r2SCAN+rVV10 predicts that the band of the O-H stretch of OH bonded to Hf (one mode per cell) at the reacting site before the step O-HfCl2(OH)* + H2O → O-HfCl(OH)2* + HCl (earlier: HfCl4 binds at O-H and loses Cl as HCl, then H2O replaces the grafted group's Cl with OH, releasing HCl) on low-cristobalite SiO₂(101) (single-silanol coverage: 4.9 nm⁻²) (1.6 nm² cell) (remark: not checked against measurements) has an out-of-plane IR intensity per cell of 23 km/mol.